DFT results

With r2SCAN meta-GGA, we obtain for P_O in bixbyite indium oxide (net spin 1 μB at charge +4 and 0 μB at charge +3) (remark: it has rearranged away from the named sites; one charge is never the lowest (negative U); such values missed their lab check) a relaxation energy (charge +4, from the geometry of charge +3) of 0.79 eV, a Huang Rhys factor (charge +4, from the geometry of charge +3) of 40, an effective phonon energy (charge +4, along the +4/+3 configuration coordinate) of 16 meV, a relaxation energy (charge +3, from the geometry of charge +4) of 0.64 eV, a Huang Rhys factor (charge +3, from the geometry of charge +4) of 29 and an effective phonon energy (charge +3, along the +4/+3 configuration coordinate) of 16 meV.